IrSi (P213), +1% uniaxial strain along [001], other dimensions held / PBEsol / lowest zone-centre optic mode frequency (negative when imaginary): 111.9 cm⁻¹